Calculated properties

V5Nb3 [P4/mmm] / PET-OMAD-S (machine-learned potential) / elastic constant C11 216.3 GPa / elastic constant C12 131.0 GPa / elastic constant C13 121.3 GPa / elastic constant C33 217.5 GPa / elastic constant C44 -1.12 GPa
orthorhombic AlGa4InP6 [Pmm2] / B3PW91 / calculated lowest direct bandgap 2.707 eV
tetragonal O6SeY2 [I-42m], biaxially strained by -3% in the (110) plane / AM05 / electron effective mass 0.76 mₑ
Co2FeSi [Fm-3m], -1.5% uniaxial strain along [111] / PBEsol+DMFT / maximum dynamically screened moment of a d shell in the paramagnetic state 2.465 μ_B / max. d-shell μ_inst 2.683 μ_B
orthorhombic Br2O4Pb2SnTe [Amm2], biaxially strained by -1.2% in the (100) plane / PET-OMat-S (machine-learned potential) / average volume per atom 20.7 Å³/atom
tetragonal Bi2OSeSr5 [P4/mmm] / MACE-MPA-0 (machine-learned potential) / Voigt–Reuss–Hill shear modulus 24.59 GPa / aggregate Young's modulus Y (VRH) 60.56 GPa / elastic constant C11 76.49 GPa / elastic constant C12 19.93 GPa / elastic constant C13 17.95 GPa / elastic constant C33 74.02 GPa
HfZr2PtAu2Al3 [Amm2], -4.5% biaxial strain in the (001) plane, other dimensions held / optB88-vdW / D(E) averaged from about 0.2 eV below to about 0.2 eV above EF 0.363 states/eV per atom / elastic strain energy 88.49 meV/atom / mean in-plane stress σ∥ (positive = tensile) -19.09 GPa
rhombohedral NaSSeY [R3m], [0001], [1-100] shear strain component = +4.5% / AM05 / E_onset (α = 10 μm⁻¹) 2.842 eV / reflectivity at 589 nm 22.98 % / 589 nm refractive index 2.841 / optical constant k at λ = 589 nm 0.000 / 193 nm refractive index 2.243 / optical constant k at λ = 193 nm 2.023
trigonal ordered Mg0.5Hg0.25Cd0.25Te [P3m1] / PBEsol / elastic constant C33 62.61 GPa / elastic constant C44 10.14 GPa / isotropic Poisson ratio (VRH) 0.358 / polycrystalline longitudinal sound velocity 3.209 km/s / transverse acoustic velocity vT in polycrystalline form 1.510 km/s / θD from the mean sound velocity 156.2 K
hexagonal Au2Co2InSb [P-6m2] / RPA@PBEsol (remark: doubtful: it includes the strain energy of another functional's geometry) / formation energy per atom 0.17 eV/atom
triclinic C4F4S3 [P-1] / PBEsol+D3(BJ) / formation energy per atom -0.47 eV/atom
monoclinic LiLu2NbO6 [P2_1/c] / HSE06 / calculated lowest direct bandgap 5.236 eV
4H-Si [P6_3/mmc] / PBEsol / Voigt–Reuss–Hill shear modulus 60.91 GPa / aggregate Young's modulus Y (VRH) 150.2 GPa / elastic constant C11 183.6 GPa / elastic constant C12 55.79 GPa / elastic constant C13 41.11 GPa [experiment: Si (Fd-3m): shear modulus 68.1 GPa (treated as isotropic solid), Young's modulus 163 GPa]
tetragonal Al2Be8CoIr [P-4m2], -1% uniaxial deformation along [100] / LAK / electron effective mass 0.39 mₑ
triclinic ordered Cu2Si0.5Ge0.5S3 [P1] / PBEsol / harmonic average of the effective mass of holes over crystal directions 0.365 mₑ
RuIr3 [Pm-3m], on the lattice of FeIr3 / MS2 / D(E) averaged from about 0.2 eV below to about 0.2 eV above EF 0.864 states/eV per atom